InGeSe3 (P-31m) by GW (G0W0 from HSE06) → theoretical E_g 1.73 eV
Rb2Ca(TeO3)2 (R-3m) by r²SCAN → mass density 4.37 g/cm³, formation energy ΔE_cp relative to the most competing phases 12 meV atom⁻¹, cohesive energy per atom 4.13 eV per atom
TbPtIn5 (P4/mmm), (112) surface by r²SCAN → surface energy γ 0.69 J m⁻²
ZnMo2O4 (Ima2) by r²SCAN → volume per atom 10.9 A^3/atom